{"compound": "RhBiSe", "space_group": "P213", "method": "DFT-PBEsol", "remark": "doubtful: the gap is so narrow that the bands may be inverted", "reciprocal of the direction-averaged inverse hole effective mass [m0]": 0.313}
{"compound": "C6H4F4Br2Bi2", "space_group": "P-1", "method": "HSE06+D3", "remark": "doubtful", "reciprocal of the direction-averaged inverse hole effective mass [m0]": 1.901}
{"compound": "Cu2O2Sr", "space_group": "I41/amd", "system": "+0.75% uniaxial strain parallel to [110]", "method": "DFT (LDA)", "reciprocal of the direction-averaged inverse hole effective mass [m0]": 0.749}
{"compound": "ordered Ga0.625Al0.375Se0.875S0.125", "space_group": "P3m1", "system": "external pressure of 2 GPa", "method": "rev-vdW-DF2", "reciprocal of the direction-averaged inverse hole effective mass [m0]": 0.294}